With r²SCAN, we obtain for Rh migration by the vacancy mechanism in NiAl (Pm-3m) (on Ni's site, paired with a vacancy of Ni) a transition-state rhodium magnetic moment of 0.0 Bohr magnetons, a V_rel (saddle point) of 5.9 Å^3 and a minimum Rh-Al distance at the transition state of 2.31 Å.
Calculations on atomic Co adsorbed on Si-terminated CoSi2(111) precovered with 8.1 O per nm² (1.12 nm² cell) with RPBE//rev-vdW-DF2 (remark: the same calculation in rev-vdW-DF2 missed its lab check on clean surfaces; the surface itself rearranges; the layer rearranges into a lower form than its reference; the layer has a lower arrangement that the search missed; the search may have missed a lower arrangement of the layer; may include a further rebuilding of the surface) yield a formation energy relative to Co(s) of -0.85 eV and a weakening of adsorption relative to the clean surface (positive if weaker) of -0.47 eV.
Calculations on solid Rh(acac)(C2H4)2 (orthorhombic molecular crystal, Pnma (No. 62), Z = 4) with rev-vdW-DF2 (remark: this method missed its lab check on differences between like compounds; melting and decomposition are ignored; this method overstates metal-organics' vapor pressures, on average over tenfold; this functional's sublimation energies depend on the pseudopotentials) yield a log₁₀[p_vap(25 °C)/Pa] of -0.9, a log₁₀[p_vap(50 °C)/Pa] of 0.4, a log₁₀[p_vap(100 °C)/Pa] of 2.5, a log₁₀[p_vap(150 °C)/Pa] of 4.1 and a T_sub at a vapor pressure of 1 Torr of 363 K.
With r2SCAN+rVV10, we obtain for polar orthorhombic (Pca21) HfO2 with Si on 6.25% of the cation sites ((001) epitaxial film, biaxial strain of -2%, alloy modelled by one Hf30Si2O64 SQS, spatially uniform switching by oxygen transit through the metal planes, via Pbcm) (remark: not checked against measurements) an activation barrier for ferroelectric switching of 155.2 meV per formula unit, a total energy change on polarization reversal with the dopant configuration frozen of 0.4 meV per formula unit and a Ps = ΔP/2 along the c axis of 76.8 μC cm⁻².
Calculations on the etch step *WO + *O → WO2(g) (the W is an adatom, and takes O from the terrace) on W(110) with 3.5 O/nm² on the terrace (in-plane supercell area: 1.13 nm2) with transition-state theory on rev-vdW-DF2//r2SCAN+rVV10 (remark: not checked against measurements; the products lie above the transition state) yield a log10[k(25 °C)/s⁻¹] for crossing the barrier of 4.5, a log10[k(250 °C)/s⁻¹] for crossing the barrier of 8.2 and a log10[k(600 °C)/s⁻¹] for crossing the barrier of 10.1.
Calculations on H on O's site in ZrSiO4 (I41/amd) with HSE06 (remark: this charge state isn't settled) yield a distance between H and its nearest neighbor Zr in the -2 charge state of 1.87 Å, an off-center distance of the H dopant, charge state -2 of 1.05 Å, a distance between H and its nearest neighbor Si in the -3 charge state of 1.79 Å and an off-center distance of the H dopant, charge state -3 of 1.07 Å.
Calculations on the reaction TiCl4* + Si* → TiCl3* + SiCl* on Si-terminated C49-TiSi2(021) (axes a < c < b) with harmonic transition-state theory on r2SCAN+rVV10//rev-vdW-DF2 (remark: the same calculation in rev-vdW-DF2 missed its lab check on barriers; the surface itself rearranges; the barrier may be too low, as DFT didn't follow the whole path; DFT didn't follow the whole path) yield a log10 of the site-normalized backward rate constant in s⁻¹ at unit coverages, 300 °C of -1.4.
Calculations on N on O's site in amorphous In-Ga-Zn oxide (In:Ga:Zn = 2:2:1) (at an O site originally bonded to In at 2.10 Å, In at 2.11 Å, In at 2.16 Å, In at 2.65 Å, Fermi level at the conduction band minimum, against ½N2 and ½O2) with HSE06 (relaxed in HSE06) (remark: a learned potential made the glass; not checked against measurements, and a related check on crystals missed; one site in one model) yield a defect formation energy, q = +1 of 5.66 eV, a defect formation energy, q = 0 of 4.70 eV and a defect formation energy, q = -1 of 3.39 eV.
Calculations on the etch step *Re + *Br → ReBr(g) (the Re is an adatom, and takes Br from the terrace) on Re(0001) with 1.0 Br per nm² on its terrace (1.05 nm² cell) with r2SCAN+rVV10 (remark: not checked against measurements; the open-shell product is less sure) yield a highest overall barrier between any state and a later state, with the desorption step counted of 6.73 eV.
With ωB97M-V/SMD//B3LYP-D4 with no outer waters, we obtain for [MoCl5(H2O)](aq) (geometry: octahedral, multiplicity: 2) a HOMO energy of -10.129 eV, a LUMO energy (may be a diffuse state) of -3.371 eV, a continuum solvation energy of -51.1 kJ mol⁻¹ and a net dipole moment of 7.00 D.
With r2SCAN with semicore states, we obtain for an O atom (bonded to 2 In and 1 Zn at 1.95 to 2.10 Å) in amorphous InGaZnO4 (cooled at 3 K/ps) (defect-free, quenched sample 8) (remark: such values missed their lab check; a learned potential made the glass; the sign means little, as η is near 1) a ¹⁷O quadrupole coupling constant (C_Q) of 2.95 MHz.
Calculations on the gas-phase reaction AlH2(NHtBu) → AlH2(NH2) + Me2C=CH2 with transition-state theory on CCSD(T)//PBE0-D3(BJ) (remark: not checked against measurements) yield a log10(k∞/s⁻¹) at 200 °C of -21.6, a log10(k∞/s⁻¹) at 300 °C of -15.4 and a log10(k∞/s⁻¹) at 400 °C of -11.1.